Within r2SCAN on HSE06 geometries, substitutional Ca on the Hf site complexed with the Cu interstitial in monoclinic HfO2 (charge 0, spin 1/2, about C1 symmetry, nucleus: Hf with 7 O at 2.00 to 2.27 Å, 3.74 Å from the atom with the most spin) (remark: hardly checked against measurements for such a metal; the isotropic part lacks core polarization) is found to have a ¹⁷⁷Hf isotropic hyperfine parameter a_iso of 4.16 MHz and a dipolar ¹⁷⁷Hf hyperfine coupling constant T (A∥ = a_iso + 2T) of 0.88 MHz.